Simulation summary

[r2SCAN+rVV10//rev-vdW-DF2] SiHF3 adsorbed on Si-terminated TaSi2(10-12) (remark: the same calculation in rev-vdW-DF2 missed its lab check on binding energies; some starts fell apart, so it may be short-lived): harmonic free energy of adsorption at 10 Pa (200 °C) = 0.83 eV, harmonic free energy of adsorption at 10 Pa (300 °C) = 1.04 eV, harmonic free energy of adsorption at 10 Pa (400 °C) = 1.25 eV
[rev-vdW-DF2] AlH2(acac)/Ir(111) adsorption system, acac: acetylacetonate (remark: this method missed its lab check on binding energies; a bond is so stretched that an adsorbate may be little more than its pieces): harmonic free energy of adsorption at 10 Pa (200 °C) = -2.41 eV, harmonic free energy of adsorption at 10 Pa (300 °C) = -2.13 eV, harmonic free energy of adsorption at 10 Pa (400 °C) = -1.86 eV
[r2SCAN+rVV10//rev-vdW-DF2] NiCp2 adsorbed on Ni/Si-terminated NiSi(111) (remark: the same calculation in rev-vdW-DF2 missed its lab check on binding energies): harmonic free energy of adsorption at 10 Pa (200 °C) = -0.29 eV, harmonic free energy of adsorption at 10 Pa (300 °C) = 0.01 eV, harmonic free energy of adsorption at 10 Pa (400 °C) = 0.31 eV
[r2SCAN+rVV10//rev-vdW-DF2] cyclo-CH2CH2CH2CHCH_ads at the Mo(111) surface (remark: the same calculation in rev-vdW-DF2 missed its lab check on binding energies): harmonic free energy of adsorption at 10 Pa (200 °C) = -0.66 eV, harmonic free energy of adsorption at 10 Pa (300 °C) = -0.38 eV, harmonic free energy of adsorption at 10 Pa (400 °C) = -0.10 eV
[r2SCAN+rVV10//rev-vdW-DF2] AlF3 adsorbate on Al-terminated γ-TiAl (110) (remark: the same calculation in rev-vdW-DF2 missed its lab check on binding energies; the slab's lower magnetic state isn't used): harmonic free energy of adsorption at 10 Pa (200 °C) = -1.22 eV, harmonic free energy of adsorption at 10 Pa (300 °C) = -0.96 eV, harmonic free energy of adsorption at 10 Pa (400 °C) = -0.72 eV
[rev-vdW-DF2] Si-terminated MoSi2(10-11) slab (hexagonal bulk structure) with CO adsorbed (remark: this method missed its lab check on binding energies): harmonic free energy of adsorption at 10 Pa (200 °C) = -0.23 eV, harmonic free energy of adsorption at 10 Pa (300 °C) = 0.01 eV, harmonic free energy of adsorption at 10 Pa (400 °C) = 0.24 eV
[optB88-vdW//rev-vdW-DF2] SiH4 adsorbed on C49 TiSi2(021) with Si termination (a < c < b setting) (remark: the same calculation in rev-vdW-DF2 missed its lab check on binding energies): harmonic free energy of adsorption at 10 Pa (200 °C) = 0.85 eV, harmonic free energy of adsorption at 10 Pa (300 °C) = 1.06 eV, harmonic free energy of adsorption at 10 Pa (400 °C) = 1.27 eV
[r2SCAN+rVV10//rev-vdW-DF2] Al(dmap)(CH3)2 adsorbed on Ni(111), dmap: 1-dimethylamino-2-propoxide (remark: the same calculation in rev-vdW-DF2 missed its lab check on binding energies): harmonic free energy of adsorption at 10 Pa (200 °C) = -0.12 eV, harmonic free energy of adsorption at 10 Pa (300 °C) = 0.16 eV, harmonic free energy of adsorption at 10 Pa (400 °C) = 0.43 eV
[rev-vdW-DF2] CH3C(CH2)OH adsorbate on Co(0001) (remark: this method missed its lab check on binding energies): harmonic free energy of adsorption at 10 Pa (200 °C) = 0.16 eV, harmonic free energy of adsorption at 10 Pa (300 °C) = 0.44 eV, harmonic free energy of adsorption at 10 Pa (400 °C) = 0.71 eV
[rev-vdW-DF2] SiClF3 adsorbed at the (011) face of IrSi with Si termination (axis convention b < a < c) (remark: this method missed its lab check on binding energies): harmonic free energy of adsorption at 10 Pa (200 °C) = 0.85 eV, harmonic free energy of adsorption at 10 Pa (300 °C) = 1.08 eV, harmonic free energy of adsorption at 10 Pa (400 °C) = 1.30 eV
[r2SCAN+rVV10//rev-vdW-DF2] H2 adsorbed on N/Ti-terminated TiN(100) (remark: the same calculation in rev-vdW-DF2 missed its lab check on binding energies): harmonic free energy of adsorption at 10 Pa (200 °C) = 0.74 eV, harmonic free energy of adsorption at 10 Pa (300 °C) = 0.91 eV, harmonic free energy of adsorption at 10 Pa (400 °C) = 1.09 eV
[optB88-vdW//rev-vdW-DF2] SiH3Cl on the Si-terminated (110) surface of Mo5Si3 (remark: the same calculation in rev-vdW-DF2 missed its lab check on binding energies): harmonic free energy of adsorption at 10 Pa (200 °C) = 0.01 eV, harmonic free energy of adsorption at 10 Pa (300 °C) = 0.25 eV, harmonic free energy of adsorption at 10 Pa (400 °C) = 0.50 eV
[rev-vdW-DF2] Al(N(CH3)2)2I on Al-terminated Al3Ta(110) (remark: this method missed its lab check on binding energies): harmonic free energy of adsorption at 10 Pa (200 °C) = -1.59 eV, harmonic free energy of adsorption at 10 Pa (300 °C) = -1.26 eV, harmonic free energy of adsorption at 10 Pa (400 °C) = -0.94 eV
[optB88-vdW//rev-vdW-DF2] CH2CNH on the Si-terminated (111) surface of NiSi2 (remark: the same calculation in rev-vdW-DF2 missed its lab check on binding energies): harmonic free energy of adsorption at 10 Pa (200 °C) = -0.54 eV, harmonic free energy of adsorption at 10 Pa (300 °C) = -0.25 eV, harmonic free energy of adsorption at 10 Pa (400 °C) = 0.04 eV
[r2SCAN+rVV10//rev-vdW-DF2] SiH3I adsorbed on the Si-terminated TiSi(210) surface (b < c < a) (remark: the same calculation in rev-vdW-DF2 missed its lab check on binding energies): harmonic free energy of adsorption at 10 Pa (200 °C) = -0.55 eV, harmonic free energy of adsorption at 10 Pa (300 °C) = -0.29 eV, harmonic free energy of adsorption at 10 Pa (400 °C) = -0.03 eV
[rev-vdW-DF2] SiF3CH3 adsorbed on Si-terminated t-WSi2(112) (remark: this method missed its lab check on binding energies): harmonic free energy of adsorption at 10 Pa (200 °C) = 0.84 eV, harmonic free energy of adsorption at 10 Pa (300 °C) = 1.06 eV, harmonic free energy of adsorption at 10 Pa (400 °C) = 1.28 eV